Crystal  Symmetry  Case  Theory  Remark  Result
Ta₄AlSi  #97  Ta-site W (WTa), site fraction 1/16  HSE06 hybrid DFT  -  substitution energy E_sub 0.8 eV
Hg₃ZnTe₄  #121  (100) slab, d_slab = 16.0 Å  HSE06 hybrid DFT  -  theoretical min. direct gap 1.358 eV
WCrFeAl  F-43m  (110) surface, 4.1 Å film  HSEsol  doubtful  E_vac − E_F 5.0 eV
La₄YGa₅  #123  (101) slab, d_slab = 14.4 Å  DFT-LDA  -  E_vac − E_F 3.4 eV
La₅Tl₃  #15  -  HSE06 hybrid DFT  -  N(E) within ~0.4 eV of E_F 0.747 states/eV per atom
delta-AuSn  P63/mmc  As substituting for Au, 1 in 16  r²SCAN+SOC  doubtful: it includes the strain energy of another functional's geometry  substitution energy E_sub 1.0 eV
LaY₂In  #119  neutral In vacancy (VIn), pure-element reservoirs, 36-atom supercell  vdW-DF3-opt1  doubtful: it includes the strain energy of another functional's geometry  formation enthalpy 3.1 eV
TeSe₂  -  Se-site S (SSe) in a sheet, site fraction 1/24  SCAN+rVV10  -  electron affinity (EA) 5.3 eV